Calculated properties

excess boron atom in a-TaN, in one cell, at the highest saddle of the easiest endless path, with nearby atoms N 2.02, N 2.09, Ta 2.14, Ta 2.20, Ta 2.21, Ta 2.36, Ta 2.43 Å away / r2SCAN meta-GGA (remark: a learned potential made the glass) / imaginary vibrational frequency of B in the fixed host (lowest of three modes) 219 cm⁻¹ / vibrational frequency of B in the fixed host (middle of three modes) 655 cm⁻¹ / vibrational frequency of B in the fixed host (highest of three modes) 752 cm⁻¹